compound  case  method  remark  result
2×1-reconstructed Si(001) with all other surface sites terminated by Cl  reaction GeH3Cl(g) → GeH3* + Cl* (dissociative adsorption) at the two atoms of one dimer (bare Si and bare Si), periodic cell with a 2.36 nm² cross section  HSE06-D3(BJ)//r2SCAN+rVV10  r2SCAN+rVV10 missed its lab check on barriers  energy barrier relative to the adsorbed reactants 0.14 eV; transition state energy ETS referenced to the non-interacting reactants -0.89 eV; reverse barrier height 2.05 eV
amorphous Si3N4 surface with 4.3 NH2 nm⁻² and 4.3 NH nm⁻²  reaction N-H* + SiHCl3 → N-SiCl3* + H2, lateral cell area: 1.16 nm²  rev-vdW-DF2//r2SCAN+rVV10  r2SCAN+rVV10 missed its lab check on barriers; includes a surface proton's move; its edge-sharing tetrahedra may be unusually reactive; one patch of a glass that a learned potential made; other bonds change too; the slab has a lower form  activation energy from the adsorbed state 0.93 eV